First-principles data

According to r2SCAN and r2SCAN+rVV10, Ba3In2P4 [Pnnm] has a highest polar longitudinal frequency of 317 cm-1. According to r2SCAN meta-GGA, Zn7P10 [No. 43] has a highest polar longitudinal frequency of 496 cm-1. At the r2SCAN and HSE06 level, spinel CdCr2S4 [Fd-3m] shows a highest polar longitudinal frequency of 384 cm-1. According to PBEsol+U, Ca3Mo2Si3O12 [No. 230] has a highest polar longitudinal frequency of 960 cm-1. According to r2SCAN meta-GGA, BaO3 [No. 41] has a highest polar longitudinal frequency of 916 cm-1. According to r2SCAN and r2SCAN+rVV10, Mg(HSeO3)2·4H2O [No. 15] has a highest polar longitudinal frequency of 3509 cm-1. At the r2SCAN and HSE06 level, Gd3GaO6 [Cmc21] shows a highest polar longitudinal frequency of 679 cm-1. According to r2SCAN and HSE06, La3FeGaS7 [No. 173] has a highest polar longitudinal frequency of 392 cm-1. According to r2SCAN meta-GGA, Nb2P4O15 [No. 4] has a highest polar longitudinal frequency of 1317 cm-1. According to r2SCAN and r2SCAN+rVV10, Ba3PtSe2 [No. 71] has a highest polar longitudinal frequency of 166 cm-1. According to r2SCAN meta-GGA, Be2GeSiN4 [No. 82] has a highest polar longitudinal frequency of 1022 cm-1. At the r2SCAN+U and HSE06 level, VO2 [Pnma] shows a highest polar longitudinal frequency of 966 cm-1. At the r2SCAN and r2SCAN+rVV10 level, Ba2YInS5 [No. 36] shows a highest polar longitudinal frequency of 359 cm-1. At the r2SCAN+U and HSE06 level, CaNiPd3O8 [No. 166] shows a highest polar longitudinal frequency of 647 cm-1. According to r2SCAN meta-GGA, CdO [No. 194] has a highest polar longitudinal frequency of 463 cm-1. As measured, CdO (Fm-3m) has a zone-centre LO phonon of 65.5 meV. According to r2SCAN meta-GGA, Ga4SiO8 [No. 12] has a highest polar longitudinal frequency of 949 cm-1. At the r2SCAN meta-GGA level, LiErS2 [No. 166] shows a highest polar longitudinal frequency of 365 cm-1. According to r2SCAN+U+rVV10 and HSE06, CrBr2 [No. 12] has a highest polar longitudinal frequency of 292 cm-1. At the r2SCAN and r2SCAN+rVV10 level, Sb2TeS2 [No. 160] shows a highest polar longitudinal frequency of 254 cm-1. At the r2SCAN and HSE06 level, BaLa4Cu5O12 [No. 83] shows a highest polar longitudinal frequency of 668 cm-1. According to r2SCAN meta-GGA, CsTlO2 [No. 166] has a highest polar longitudinal frequency of 407 cm-1. At the r2SCAN and r2SCAN+rVV10 level, SrYScTe4 [P2/m] shows a highest polar longitudinal frequency of 242 cm-1. According to r2SCAN meta-GGA, Y4Al4O11 [No. 1] has a highest polar longitudinal frequency of 747 cm-1. At the r2SCAN and r2SCAN+rVV10 level, ThNBr [No. 129] shows a highest polar longitudinal frequency of 630 cm-1.